Computed values

Within HSE, BaSrGeSe4 (space group No. 6) (remark: doubtful: it includes the strain energy of another functional's geometry) is found to have an enthalpy of mixing ΔH_mix from the P21/m end members Ba2GeSe4 and Sr2GeSe4 of 7.251 meV/atom.